We ran r2SCAN on an O atom (bonded to 1 In, 1 Ga and 1 Zn; 3.42 Å from the defect) at interstitial H (charge -1; as H on metal; nearest metals Ga at 1.6 Å, In at 2.6 Å, Zn at 2.7 Å, In at 3.4 Å and Ga at 3.6 Å) in amorphous InGaZnO4 of low density (4.75 g/cm³) (remark: such values missed their lab check; a learned potential made the glass; usually not the lowest form at this charge) and found that its ¹⁷O quadrupolar coupling constant C_Q is 4.50 MHz and its EFG tensor asymmetry is 0.38.